According to r²SCAN, GdPaO4 (gadolinium protactinium oxide) [R-3m] has a main component V_zz of the EFG tensor at Gd of 0.41 ×10²¹ V/m², a η_Q(Gd) of 0.01, a magnitude of the Gd quadrupole coupling constant of 12.6 MHz and a highest Gd NQR frequency of 6.32 MHz.
At the r2SCAN+U level, Pu2O(PO4)2 [C2221] shows a formation energy of -3.03 eV per atom.
At the r²SCAN level, intermetallic V2Ir5Pd [Amm2] shows a magnetic moment of 0.00 μB/atom.
According to GW (G0W0 from r2SCAN), barium hexafluorogermanate [R-3m] has a calculated band-gap energy of 11.07 eV.
According to HSE06, GaUBr6 (gallium uranium bromide) [C2/m] has a calculated band-gap energy of 1.53 eV.
At the r2SCAN + spin-orbit coupling level, Zn2PdCl6 [C2/c] shows a spin splitting of the valence band of 0.00 meV, a valence-band spin-splitting constant of 0.00 eV Å, a conduction band spin-splitting energy of 0.00 meV and a coefficient α of the linear-in-k spin splitting in the conduction band of 0.00 eV Å.
According to r2SCAN+rVV10, DyCdInCl6 (dysprosium cadmium indium chloride) [P-31c] has a m_e* (∥ ab) of 0.61 mₑ and a c-axis electron effective mass of 1.2 mₑ.
According to r²SCAN, intermetallic Ag3Ga3Al2 [C2/m] has an interband contribution to ε_2 at 0.5 eV of 71, an interband contribution to ε_2 at 0.75 eV of 52, an interband contribution to ε_2 at 1 eV of 47, an interband contribution to ε_2 at 1.25 eV of 41, an interband contribution to ε_2 at 1.5 eV of 34 and an interband contribution to ε_2 at 2 eV of 27.
At the r2SCAN + spin-orbit coupling level, CsBePaS4 (cesium beryllium protactinium sulfide) [P21/m] shows a spin splitting of the valence band of 0.00 meV, a valence-band spin-splitting constant of 0.00 eV Å, a conduction band spin-splitting energy of 0.00 meV and a coefficient α of the linear-in-k spin splitting in the conduction band of 0.00 eV Å.
According to r²SCAN, Zr4AgIn5 [P4/mmm] has an In 5p orbital occupancy per atom of 2.3 and a band center ε_5p − E_F of occupied In states of -3.01 eV.
At the r²SCAN level, MgRh5Zn6 [Immm] shows a real dielectric function ε_1(633 nm) of -5.3 and a dielectric loss factor ε″ at 633 nm wavelength of 20.
At the r2SCAN shifted to the HSE06 gap level, Zn2SeS [P3m1] shows an ordinary refractive index at 589 nm of 2.48 and a refractive index along the c axis at 589 nm of 2.50.